Relaxed structures from a DFT study of the reaction AlMe2(OiPr) → AlMe(OiPr)* + Me* (dissociative adsorption) on bare W(110)

They can include metastable forms and reference structures, such as a clean host or a free molecule. Learned potentials proposed many of the starting structures, and made any amorphous part.

A slab (AlC5H13OW64), relaxed in r2SCAN+rVV10 with the first 32 atoms held:
84
Lattice="10.9511 0 0 -3.6504 10.3248 0 0 0 25" pbc="T T F"
W 0.913 1.291 6
W 3.65 1.291 6
W 6.388 1.291 6
W 9.126 1.291 6
W 0 3.872 6
W 2.738 3.872 6
W 5.475 3.872 6
W 8.213 3.872 6
W -0.913 6.453 6
W 1.825 6.453 6
W 4.563 6.453 6
W 7.301 6.453 6
W -1.825 9.034 6
W 0.913 9.034 6
W 3.65 9.034 6
W 6.388 9.034 6
W 0 0 8.235
W 2.738 0 8.235
W 5.476 0 8.235
W 8.213 0 8.235
W -0.913 2.581 8.235
W 1.825 2.581 8.235
W 4.563 2.581 8.235
W 7.301 2.581 8.235
W -1.825 5.162 8.235
W 0.913 5.162 8.235
W 3.65 5.162 8.235
W 6.388 5.162 8.235
W -2.738 7.744 8.235
W 0 7.744 8.235
W 2.738 7.744 8.235
W 5.475 7.744 8.235
W 0.914 1.282 10.481
W 3.641 1.283 10.491
W 6.379 1.294 10.493
W 9.116 1.299 10.486
W 0.009 3.863 10.481
W 2.745 3.872 10.469
W 5.493 3.878 10.465
W 8.228 3.87 10.479
W -0.91 6.445 10.476
W 1.827 6.45 10.464
W 4.562 6.46 10.464
W 7.301 6.459 10.479
W -1.833 9.03 10.473
W 0.911 9.039 10.488
W 3.642 9.045 10.474
W 6.383 9.037 10.477
W 0.012 0.006 12.643
W -0.91 2.575 12.648
W 0.926 5.138 12.64
W 3.646 5.185 12.625
W 6.4 5.206 12.6
W 9.124 5.152 12.645
W -2.736 7.745 12.636
W -0.008 7.691 12.609
W 2.731 7.729 12.629
W 5.466 7.759 12.638
W 4.537 10.316 12.642
W 1.855 2.578 12.689
W 7.3 2.563 12.71
W 4.626 2.667 12.679
W -0.933 10.318 12.692
W 1.814 10.257 12.686
O 0.333 10.302 14.566
C 5.815 2.561 14.663
H 6.962 2.723 14.68
Al 3.349 1.727 14.842
H 0.39 8.276 14.916
H 5.772 1.662 15.293
H 5.53 3.425 15.273
C 0.331 9.193 15.538
H -1.817 9.203 15.67
H 2.473 9.283 15.728
C -0.95 9.171 16.335
C 1.587 9.278 16.369
C 3.12 2.272 16.703
H 3.245 3.357 16.761
H -0.997 8.239 16.902
H 1.647 8.413 17.032
H -1 10.003 17.038
H 1.584 10.181 16.984
H 2.112 2.048 17.06
H 3.832 1.818 17.397

A slab (AlC5H13OW64), relaxed in r2SCAN+rVV10 with the first 32 atoms held:
84
Lattice="10.9511 0 0 -3.6504 10.3248 0 0 0 25" pbc="T T F"
W 0.913 1.291 6
W 3.65 1.291 6
W 6.388 1.291 6
W 9.126 1.291 6
W 0 3.872 6
W 2.738 3.872 6
W 5.475 3.872 6
W 8.213 3.872 6
W -0.913 6.453 6
W 1.825 6.453 6
W 4.563 6.453 6
W 7.301 6.453 6
W -1.825 9.034 6
W 0.913 9.034 6
W 3.65 9.034 6
W 6.388 9.034 6
W 0 0 8.235
W 2.738 0 8.235
W 5.476 0 8.235
W 8.213 0 8.235
W -0.913 2.581 8.235
W 1.825 2.581 8.235
W 4.563 2.581 8.235
W 7.301 2.581 8.235
W -1.825 5.162 8.235
W 0.913 5.162 8.235
W 3.65 5.162 8.235
W 6.388 5.162 8.235
W -2.738 7.744 8.235
W 0 7.744 8.235
W 2.738 7.744 8.235
W 5.475 7.744 8.235
W 0.914 1.282 10.48
W 3.641 1.283 10.491
W 6.379 1.294 10.493
W 9.116 1.299 10.486
W 0.009 3.863 10.481
W 2.745 3.872 10.469
W 5.493 3.878 10.465
W 8.228 3.87 10.479
W -0.91 6.445 10.476
W 1.827 6.45 10.463
W 4.562 6.46 10.464
W 7.301 6.459 10.479
W -1.833 9.03 10.473
W 0.911 9.04 10.488
W 3.643 9.045 10.474
W 6.383 9.037 10.477
W 0.012 0.006 12.643
W -0.91 2.575 12.648
W 0.926 5.138 12.641
W 3.646 5.185 12.625
W 6.4 5.206 12.6
W 9.124 5.152 12.645
W -2.735 7.745 12.636
W -0.008 7.69 12.609
W 2.731 7.729 12.629
W 5.467 7.759 12.638
W 4.537 10.316 12.642
W 1.856 2.578 12.689
W 7.3 2.563 12.71
W 4.626 2.667 12.679
W -0.934 10.319 12.692
W 1.814 10.257 12.686
O 0.333 10.304 14.566
C 5.817 2.561 14.661
H 6.963 2.73 14.681
Al 3.345 1.728 14.843
H 0.39 8.278 14.916
H 5.776 1.66 15.289
H 5.528 3.423 15.273
C 0.334 9.196 15.538
H -1.815 9.214 15.678
H 2.475 9.286 15.722
C -0.945 9.174 16.339
C 1.591 9.28 16.366
C 3.117 2.272 16.704
H 3.233 3.359 16.762
H -0.994 8.24 16.901
H 1.655 8.414 17.028
H -0.989 10.002 17.047
H 1.59 10.183 16.982
H 2.112 2.041 17.065
H 3.835 1.825 17.395

A slab (AlC5H13OW64), relaxed in r2SCAN+rVV10 with the first 32 atoms held:
84
Lattice="10.9511 0 0 -3.6504 10.3248 0 0 0 25" pbc="T T F"
W 0.913 1.291 6
W 3.65 1.291 6
W 6.388 1.291 6
W 9.126 1.291 6
W 0 3.872 6
W 2.738 3.872 6
W 5.475 3.872 6
W 8.213 3.872 6
W -0.913 6.453 6
W 1.825 6.453 6
W 4.563 6.453 6
W 7.301 6.453 6
W -1.825 9.034 6
W 0.913 9.034 6
W 3.65 9.034 6
W 6.388 9.034 6
W 0 0 8.235
W 2.738 0 8.235
W 5.476 0 8.235
W 8.213 0 8.235
W -0.913 2.581 8.235
W 1.825 2.581 8.235
W 4.563 2.581 8.235
W 7.301 2.581 8.235
W -1.825 5.162 8.235
W 0.913 5.162 8.235
W 3.65 5.162 8.235
W 6.388 5.162 8.235
W -2.738 7.744 8.235
W 0 7.744 8.235
W 2.738 7.744 8.235
W 5.475 7.744 8.235
W 0.922 1.276 10.474
W 3.644 1.295 10.489
W 6.376 1.298 10.489
W 9.127 1.29 10.47
W 0.002 3.87 10.472
W 2.752 3.87 10.479
W 5.477 3.876 10.475
W 8.219 3.87 10.478
W -0.91 6.449 10.477
W 1.825 6.452 10.471
W 4.561 6.459 10.475
W 7.3 6.451 10.48
W -1.828 9.029 10.471
W 0.9 9.045 10.488
W 3.647 9.036 10.469
W 6.385 9.033 10.474
W -0.894 2.577 12.641
W 1.837 2.587 12.63
W 7.336 2.588 12.62
W -1.82 5.157 12.644
W 0.918 5.153 12.64
W 3.648 5.175 12.637
W 6.396 5.172 12.623
W -0.005 7.711 12.626
W 2.734 7.735 12.643
W 5.466 7.748 12.639
W 8.205 7.731 12.627
W 1.858 10.304 12.614
W 4.563 10.323 12.638
W 7.298 10.322 12.62
W 4.57 2.612 12.777
W -0.926 10.299 12.771
H 5.82 2.908 14.665
O -0.523 10.289 14.815
Al 3.064 1.797 14.988
H -0.276 8.28 15.1
C 4.985 2.453 15.238
H -2.608 8.907 15.669
C -0.473 9.169 15.731
H 5.436 1.598 15.752
H 4.75 3.241 15.962
H 1.626 9.445 16.12
C -1.811 9 16.412
H 0.955 1.977 16.455
C 1.982 2.343 16.53
H 1.938 3.433 16.6
C 0.69 9.359 16.677
H -1.804 8.096 17.024
H -2.03 9.857 17.052
H 0.767 8.501 17.347
H 0.55 10.255 17.287
H 2.407 1.97 17.469

A slab (AlC5H13OW64), relaxed in r2SCAN+rVV10 with the first 32 atoms held:
84
Lattice="10.9511 0 0 -3.6504 10.3248 0 0 0 25" pbc="T T F"
W 0.913 1.291 6
W 3.65 1.291 6
W 6.388 1.291 6
W 9.126 1.291 6
W 0 3.872 6
W 2.738 3.872 6
W 5.476 3.872 6
W 8.213 3.872 6
W -0.913 6.453 6
W 1.825 6.453 6
W 4.563 6.453 6
W 7.301 6.453 6
W -1.825 9.034 6
W 0.913 9.034 6
W 3.65 9.034 6
W 6.388 9.034 6
W 0 0 8.235
W 2.738 0 8.235
W 5.476 0 8.235
W 8.213 0 8.235
W -0.913 2.581 8.235
W 1.825 2.581 8.235
W 4.563 2.581 8.235
W 7.301 2.581 8.235
W -1.825 5.162 8.235
W 0.913 5.162 8.235
W 3.65 5.162 8.235
W 6.388 5.162 8.235
W -2.738 7.744 8.235
W 0 7.744 8.235
W 2.738 7.744 8.235
W 5.476 7.744 8.235
W 0.911 1.281 10.473
W 3.642 1.289 10.481
W 6.377 1.296 10.481
W 9.118 1.29 10.476
W 0.005 3.872 10.488
W 2.734 3.86 10.49
W 5.473 3.878 10.469
W 8.21 3.872 10.463
W -0.9 6.449 10.474
W 1.832 6.445 10.493
W 4.563 6.472 10.464
W 7.308 6.454 10.463
W -1.821 9.03 10.477
W 0.924 9.028 10.486
W 3.644 9.048 10.478
W 6.394 9.037 10.479
W 0.001 0.003 12.636
W 2.74 0.013 12.643
W 5.469 -0.001 12.649
W 7.273 2.586 12.64
W 9.991 2.554 12.608
W 6.411 5.166 12.625
W 9.114 5.151 12.629
W -2.72 7.74 12.638
W 0.002 7.716 12.642
W 5.512 7.769 12.599
W 4.553 10.319 12.645
W 1.825 2.559 12.692
W 4.55 2.608 12.689
W 0.852 5.129 12.686
W 3.71 5.25 12.677
W 2.721 7.737 12.709
O 1.39 3.753 14.565
C 3.218 6.335 14.662
H 2.984 7.469 14.679
Al 3.25 3.738 14.841
H -0.542 3.142 14.922
H 2.387 5.993 15.296
H 4.129 6.357 15.271
C 0.345 3.387 15.541
H 1.059 1.361 15.672
H -0.268 5.44 15.733
C 0.748 2.17 16.337
C 0.017 4.601 16.374
C 3.846 3.694 16.7
H 4.837 4.154 16.753
H -0.114 1.821 16.909
H 1.553 2.396 17.037
H -0.819 4.376 17.038
H 0.873 4.893 16.987
H 3.953 2.667 17.058
H 3.194 4.227 17.396

A slab (AlC5H13OW64), relaxed in r2SCAN+rVV10 with the first 32 atoms held:
84
Lattice="10.9511 0 0 -3.6504 10.3248 0 0 0 25" pbc="T T F"
W 0.913 1.291 6
W 3.65 1.291 6
W 6.388 1.291 6
W 9.126 1.291 6
W 0 3.872 6
W 2.738 3.872 6
W 5.475 3.872 6
W 8.213 3.872 6
W -0.913 6.453 6
W 1.825 6.453 6
W 4.563 6.453 6
W 7.301 6.453 6
W -1.825 9.034 6
W 0.913 9.034 6
W 3.65 9.034 6
W 6.388 9.034 6
W 0 0 8.235
W 2.738 0 8.235
W 5.476 0 8.235
W 8.213 0 8.235
W -0.913 2.581 8.235
W 1.825 2.581 8.235
W 4.563 2.581 8.235
W 7.301 2.581 8.235
W -1.825 5.162 8.235
W 0.913 5.162 8.235
W 3.65 5.162 8.235
W 6.388 5.162 8.235
W -2.738 7.744 8.235
W 0 7.744 8.235
W 2.738 7.744 8.235
W 5.475 7.744 8.235
W 0.906 1.28 10.457
W 3.653 1.287 10.491
W 6.383 1.297 10.483
W 9.121 1.295 10.481
W -0.002 3.869 10.481
W 2.74 3.877 10.478
W 5.465 3.877 10.49
W 8.221 3.873 10.466
W 1.84 6.442 10.484
W -0.907 6.451 10.478
W 4.564 6.455 10.469
W 7.304 6.453 10.476
W -1.822 9.031 10.48
W 0.912 9.026 10.467
W 3.646 9.039 10.479
W 6.388 9.03 10.475
W 0.019 0.012 12.639
W 0.89 5.127 12.65
W 9.119 5.146 12.638
W 6.403 5.18 12.614
W -2.72 7.742 12.644
W 0.018 7.735 12.64
W 2.742 7.784 12.62
W 5.497 7.76 12.624
W -0.915 10.317 12.648
W 4.616 10.302 12.635
W 5.494 0.007 12.677
W 1.812 2.55 12.653
W 4.519 2.578 12.671
W 7.287 2.572 12.678
W 10.014 2.573 12.654
W 3.688 5.203 12.772
C 5.796 1.698 14.363
H 5.767 0.642 14.755
H 6.769 2.098 14.763
H 5.011 2.226 14.945
Al 2.435 3.776 14.897
O 3.651 5.131 14.871
H 4.992 6.604 15.273
H 2.731 7.431 15.803
C 4.31 5.969 15.855
H 5.83 4.492 16.216
C 3.279 6.836 16.54
H 1.152 2.504 16.675
C 2.03 3.151 16.707
C 5.119 5.095 16.787
H 2.857 2.558 17.109
H 2.563 6.23 17.099
H 3.77 7.52 17.235
H 1.831 3.963 17.41
H 4.473 4.434 17.368
H 5.686 5.719 17.48

A slab (AlC5H13OW64), relaxed in r2SCAN+rVV10 with the first 32 atoms held:
84
Lattice="10.9511 0 0 -3.6504 10.3248 0 0 0 25" pbc="T T F"
W 0.913 1.291 6
W 3.65 1.291 6
W 6.388 1.291 6
W 9.126 1.291 6
W 0 3.872 6
W 2.738 3.872 6
W 5.475 3.872 6
W 8.213 3.872 6
W -0.913 6.453 6
W 1.825 6.453 6
W 4.563 6.453 6
W 7.301 6.453 6
W -1.825 9.034 6
W 0.913 9.034 6
W 3.65 9.034 6
W 6.388 9.034 6
W 0 0 8.235
W 2.738 0 8.235
W 5.476 0 8.235
W 8.213 0 8.235
W -0.913 2.581 8.235
W 1.825 2.581 8.235
W 4.563 2.581 8.235
W 7.301 2.581 8.235
W -1.825 5.162 8.235
W 0.913 5.162 8.235
W 3.65 5.162 8.235
W 6.388 5.162 8.235
W -2.738 7.744 8.235
W 0 7.744 8.235
W 2.738 7.744 8.235
W 5.475 7.744 8.235
W 0.905 1.279 10.457
W 3.653 1.288 10.491
W 6.382 1.298 10.481
W 9.121 1.295 10.48
W -0.001 3.868 10.481
W 2.741 3.879 10.479
W 5.465 3.878 10.493
W 8.221 3.873 10.466
W 1.841 6.442 10.485
W -0.906 6.45 10.478
W 4.564 6.454 10.472
W 7.304 6.452 10.477
W -1.822 9.03 10.481
W 0.911 9.026 10.466
W 3.646 9.039 10.476
W 6.388 9.03 10.474
W 0.019 0.013 12.637
W 9.122 5.147 12.637
W 6.404 5.176 12.622
W -2.717 7.741 12.642
W 0.015 7.735 12.641
W 2.736 7.784 12.615
W 5.493 7.756 12.626
W -0.915 10.317 12.648
W 4.616 10.306 12.626
W 5.494 0.007 12.674
W 1.813 2.549 12.654
W 4.517 2.58 12.669
W 7.29 2.568 12.673
W 10.015 2.575 12.655
W 0.893 5.127 12.652
W 3.693 5.213 12.781
C 5.8 1.691 14.352
H 5.764 0.638 14.751
H 6.757 2.102 14.772
H 4.99 2.22 14.903
Al 2.412 3.777 14.892
O 3.624 5.134 14.902
H 5.179 7.5 15.174
H 6.3 5.226 15.321
H 3.472 7.662 15.656
C 4.429 7.208 15.923
C 4.321 5.706 16.038
C 5.669 5.039 16.202
H 5.568 3.961 16.335
C 2.031 3.272 16.744
H 1.354 2.416 16.768
H 3.689 5.466 16.901
H 4.76 7.626 16.877
H 6.193 5.448 17.067
H 2.938 2.998 17.292
H 1.551 4.092 17.289

A slab (AlC5H13OW64), relaxed in r2SCAN+rVV10 with the first 32 atoms held:
84
Lattice="10.9511 0 0 -3.6504 10.3248 0 0 0 25" pbc="T T F"
W 0.913 1.291 6
W 3.65 1.291 6
W 6.388 1.291 6
W 9.126 1.291 6
W 0 3.872 6
W 2.738 3.872 6
W 5.475 3.872 6
W 8.213 3.872 6
W -0.913 6.453 6
W 1.825 6.453 6
W 4.563 6.453 6
W 7.301 6.453 6
W -1.825 9.034 6
W 0.913 9.034 6
W 3.65 9.034 6
W 6.388 9.034 6
W 0 0 8.235
W 2.738 0 8.235
W 5.476 0 8.235
W 8.213 0 8.235
W -0.913 2.581 8.235
W 1.825 2.581 8.235
W 4.563 2.581 8.235
W 7.301 2.581 8.235
W -1.825 5.162 8.235
W 0.913 5.162 8.235
W 3.65 5.162 8.235
W 6.388 5.162 8.235
W -2.738 7.744 8.235
W 0 7.744 8.235
W 2.738 7.744 8.235
W 5.475 7.744 8.235
W 0.924 1.284 10.491
W 3.648 1.285 10.478
W 6.39 1.294 10.48
W 9.118 1.29 10.465
W 0.005 3.865 10.483
W 2.734 3.875 10.491
W 5.482 3.882 10.457
W 8.217 3.867 10.481
W -0.908 6.448 10.479
W 1.826 6.461 10.467
W 4.56 6.456 10.48
W 7.301 6.457 10.475
W -1.826 9.032 10.471
W 0.898 9.045 10.483
W 3.645 9.037 10.478
W 6.385 9.035 10.476
W 5.497 0.035 12.649
W 8.219 0.015 12.638
W 3.653 5.171 12.647
W 6.369 5.151 12.639
W 9.072 5.186 12.635
W -0.003 7.702 12.618
W 5.457 7.745 12.644
W 8.193 7.727 12.624
W 2.72 7.752 12.64
W 7.286 10.309 12.616
W -0.9 2.592 12.675
W 1.872 2.583 12.669
W 4.578 2.612 12.653
W 7.325 2.591 12.654
W 0.895 5.156 12.678
W -0.949 10.284 12.774
C 0.588 3.463 14.357
H -0.378 3.056 14.767
H 0.626 4.511 14.764
O 2.756 0.012 14.874
Al 3.945 1.39 14.899
H 1.383 2.923 14.918
H -2.051 8.718 15.286
H 0.245 0.417 15.629
C -1.622 9.554 15.855
C 0.91 0.069 16.428
H 0.15 8.46 16.393
C 4.376 1.993 16.71
H 4.841 2.98 16.664
C -0.653 9.014 16.884
H 1.306 0.938 16.96
H -3.337 9.803 17.126
H 5.093 1.313 17.179
H 3.502 2.058 17.363
H -0.217 9.819 17.478
H -1.177 8.335 17.559

A slab (AlC5H13OW64), relaxed in r2SCAN+rVV10 with the first 32 atoms held:
84
Lattice="10.9511 0 0 -3.6504 10.3248 0 0 0 25" pbc="T T F"
W 0.913 1.291 6
W 3.65 1.291 6
W 6.388 1.291 6
W 9.126 1.291 6
W 0 3.872 6
W 2.738 3.872 6
W 5.476 3.872 6
W 8.213 3.872 6
W -0.913 6.453 6
W 1.825 6.453 6
W 4.563 6.453 6
W 7.301 6.453 6
W -1.825 9.034 6
W 0.913 9.034 6
W 3.65 9.034 6
W 6.388 9.034 6
W 0 0 8.235
W 2.738 0 8.235
W 5.476 0 8.235
W 8.213 0 8.235
W -0.913 2.581 8.235
W 1.825 2.581 8.235
W 4.563 2.581 8.235
W 7.301 2.581 8.235
W -1.825 5.162 8.235
W 0.913 5.162 8.235
W 3.65 5.162 8.235
W 6.388 5.162 8.235
W -2.738 7.744 8.235
W 0 7.744 8.235
W 2.738 7.744 8.235
W 5.476 7.744 8.235
W 0.911 1.284 10.472
W 3.659 1.284 10.486
W 6.391 1.295 10.469
W 9.132 1.29 10.476
W 0.003 3.865 10.481
W 2.738 3.87 10.48
W 5.471 3.88 10.478
W 8.21 3.867 10.473
W -0.925 6.442 10.456
W 1.827 6.453 10.488
W 4.559 6.467 10.469
W 7.295 6.453 10.479
W -1.83 9.032 10.477
W 0.916 9.045 10.474
W 3.637 9.044 10.487
W 6.386 9.034 10.477
W 0.015 0.017 12.638
W 8.239 0.009 12.622
W -0.887 2.604 12.644
W 4.598 2.575 12.635
W 7.317 2.604 12.616
W -1.822 5.181 12.635
W 6.396 5.167 12.631
W -0.016 7.707 12.645
W 2.717 7.682 12.649
W 5.456 7.733 12.639
W 8.197 7.767 12.65
W 1.833 2.587 12.676
W 0.871 5.184 12.652
W 3.624 5.157 12.677
W -0.905 10.288 12.666
W 5.484 0.047 12.764
C 3.372 3.427 14.348
H 2.41 3.02 14.763
H 3.422 4.468 14.768
O 2.038 10.066 14.845
H 4.173 2.864 14.88
Al 0.55 9.011 14.882
H 7.715 0.047 14.973
H 6.555 2.074 15.729
C 3.202 10.271 15.67
H 3.519 8.158 15.931
C 6.698 1.244 16.427
C 3.445 9.062 16.544
H -1.165 8.509 16.696
C -0.095 8.727 16.706
H 7.589 1.444 17.024
H 5.834 1.189 17.094
H 4.386 9.182 17.084
H 0.408 7.876 17.175
H 2.642 8.939 17.272
H 0.07 9.605 17.338
